Task: estimate the HSE06 on r2SCAN geometries result for an O atom (bonded to 3 Ga; 2.50 Å from the defect) at an O vacancy holding one H (charge +1; as H on metal; the missing O was bonded to 3 Ga and 1 Zn; nearest metals Ga at 2.1 Å, Zn at 2.2 Å, Ga at 2.4 Å, Ga at 2.5 Å and Ga at 3.1 Å) in low-density amorphous structure of InGaZnO4 at 5.53 grams per cubic centimetre (remark: such values missed their lab check; a learned potential made the glass; the structure isn't a minimum in HSE06).
Answer: quadrupole coupling C_Q of ¹⁷O 5.80 MHz